Simulation summary

| Formula | Symmetry | Method | Alloy formation enthalpy from the R3m parent compounds BeCd4S2Te3 and ZnCd4S2Te3 [meV per atom] |
|---|---|---|---|
| BeZnCd8S4Te6 | Pm | DFT-PBEsol | -1.332 |